Q: What does harmonic transition-state theory on RPBE//rev-vdW-DF2 give for the surface reaction CH3OH_ads → CH3O_ads + H_ads on Mo(110) with 7.1 × 10¹⁴ cm⁻² of preadsorbed F (slab area 1.12 × 10⁻¹⁴ cm² per cell) (remark: the barrier may be too high, as the path starts above the reactants' lowest state; the layer rearranges into a higher form than its reference, and a lower one may exist)?
A: The log₁₀ of the forward rate constant kf (s⁻¹) at 200 °C is 8.6, the log₁₀ of the forward rate constant kf (s⁻¹) at 300 °C is 9.5, the log₁₀ of the forward rate constant kf (s⁻¹) at 400 °C is 10.1 and the log10 of the reverse reaction rate per site in s⁻¹ at unit coverages and 300 °C is 0.5.

Task: estimate the r2SCAN meta-GGA result for O_i defect in amorphous In-Ga-Zn oxide, cation ratio In:Ga:Zn = 2:1:3 (charge -2, as an oxide ion, with O bonded to Ga at 1.83 Å, In at 2.09 Å, In at 2.22 Å) (remark: a learned potential made the glass).
Answer: highest defect-mode frequency in the harmonic, fixed-host approximation 712 cm^-1 and q_Bader of that O -1.30 e

Task: estimate the HSE06 on r2SCAN geometries result for an In atom (bonded to 5 O; 3.35 Å from the defect) at interstitial H (charge -1; as a hydroxyl; nearest metals Ga at 2.4 Å, Zn at 2.7 Å, In at 2.7 Å, Ga at 2.9 Å and Ga at 3.0 Å) in amorphous-phase InGaZnO4 (remark: such values missed their lab check, which had only other elements; a learned potential made the glass; metals trap two of the electrons, and in HSE06 such forms are almost never as stable as charge +1; includes a lasting rearrangement of the glass).
Answer: quadrupole coupling constant C_Q of ¹¹⁵In 250 MHz

Task: estimate the transition-state theory on HSE06-D3(BJ)//r2SCAN+rVV10 result for bis(ethylcyclopentadienyl)ruthenium adsorbed on a full inhibitor layer of tris(dimethylamino)(methyl)silane (bound by SiMe(NMe2)3 + H* → SiC5H15N2* + C2H7N; 1.4 per nm²) on amorphous SiO2 with 4.1×10¹⁴ OH/cm² (surface cell area 1.45 nm², p = 10 Pa) (remark: not checked against measurements; one patch of a glass that a learned potential made; the slab has a lower form; with estimated vibrations).
Answer: log10 of the fractional coverage of physisorbed or chemisorbed intact molecules in equilibrium with the gas at 250 °C, not counting reactions -6.0

Task: estimate the LC-ωPBE-D3(BJ)/SMD//B3LYP-D4 result for Si–N bond cleavage in Si(CH3)(NH2)2-NHSiH3 (a cluster model of SiCN) by HF in aqueous solution (associative pathway, 3 additional explicit waters, etchant concentration 1 mol/L) (remark: this method missed its lab check).
Answer: Gibbs energy ΔG at 25 °C of the third intermediate (an adduct) referenced to infinitely separated reactants -51.6 kJ mol⁻¹, relative Gibbs energy of TS4 (Si-F bond forming, 25 °C, separated reactants = 0) -10.2 kJ mol⁻¹, free energy ΔG of the fourth reaction intermediate referenced to infinitely separated reactants (adduct, 25 °C) -42.6 kJ mol⁻¹, Gibbs free energy of the fifth intermediate (adduct) relative to the separated reactants at 25 °C -2.6 kJ mol⁻¹, Gibbs energy of the sixth transition state relative to the separated reactants (H transfer, 25 °C) -1.6 kJ/mol and relative free energy ΔG of the adduct intermediate Int6 at 25 °C with the separated reactants taken as zero -9.6 kJ mol⁻¹

Task: estimate the r2SCAN+rVV10 result for the reaction AsH3(g) → AsH2* + H* (dissociative adsorption) at the two atoms of one dimer (bare Si and bare Si) on clean silicon (001) 2×1 surface under an equibiaxial in-plane strain of −1.5% (slab model with a 2.29 nm² lateral cell).
Answer: As-Si bond length of the newly formed bond in the product 2.38 Å and H-Si bond length of the newly formed bond in the product 1.49 Å

Q: What does HSE06 + Boltzmann transport with a constant relaxation time give for the scandium cobalt boride ScCoB4 in Pbam (after r2SCAN structural relaxation, unit cell with c < a < b) (remark: the same calculation in r2SCAN missed its lab check on Hall coefficients for a constant mean free path; the mean Hall coefficient's sign depends on the scattering that is assumed)?
A: The ordinary Hall coefficient for B ∥ a and ωcτ ≪ 1 at 295 K (RH < 0 for electrons) is 1.99 ×10⁻¹⁰ m³/C, the normal Hall coefficient at 295 K (low field along b, negative for n-type conduction) is 4.66 ×10⁻¹⁰ m³/C, the low-field ordinary Hall coeff. (295 K, B ∥ c, n-type negative) is -2.77 ×10⁻¹⁰ m³/C and the directionally averaged low-field Hall coefficient R0 at T = 295 K is 1.29 ×10⁻¹⁰ m³/C.

Task: estimate the transition-state theory on optB88-vdW//r2SCAN+rVV10 result for tricarbonyl(1,3-cyclohexadiene)ruthenium adsorbed on amorphous MoO3 with an OH density of 4.1 nm⁻², as a model of native Mo oxide (surface cell area 1.46 nm², p = 10 Pa) (remark: not checked against measurements; an electron probably moves on adsorption; one patch of a glass that a learned potential made).
Answer: log10 of the fractional coverage of physisorbed or chemisorbed intact molecules in equilibrium with the gas at 250 °C, not counting reactions -3.3

Q: What does r2SCAN + Boltzmann transport give for S* on hcp Ru(10-10), one adsorbate per cell (as-cut d12 = 0.78 Å, 92 Å² surface cell) (remark: this method missed its lab check)?
A: The diffuse scattering fraction 1 - p (0 for specular scattering) is 0.649, the ⟨Δρ·d⟩ per surface, average over current directions, thick film is 4.39 μΩ cm nm, the Δρ·d per surface, thick-film limit, I ∥ [1-210] is 5.44 μΩ cm nm, the Δρ·d per surface, thick-film limit, I ∥ [0001] is 3.32 μΩ cm nm, the diffuse surface scattering cross section per defect is 18.0 Å² and the rise in ρd above the clean-surface value, normalised to one defect per nm² is 1.22 μΩ cm nm.

Q: What does RPBE//rev-vdW-DF2 give for the elementary step ScI2* + H* → ScI* + HI* on Al/Sc-terminated Al3Sc(111) (remark: no saddle, and the path may rise further; the top lies below the separated reactants or products)?
A: The forward barrier on the proposed reaction coordinate, measured from the reactants adsorbed apart from each other is 2.44 eV.

Task: estimate the r2SCAN on HSE06 geometries result for Au on Hf's site in monoclinic HfO2 in P21/c (charge -2, spin 1/2, about C1 symmetry, nucleus: O with 2 Hf at 1.99 to 2.06 Å and 1 Au at 2.08 Å, 2.08 Å from the atom with the most spin).
Answer: quadrupolar coupling constant χ of oxygen-17 -3.65 MHz and integrated spin magnetization in the atom's Voronoi volume 0.117 electrons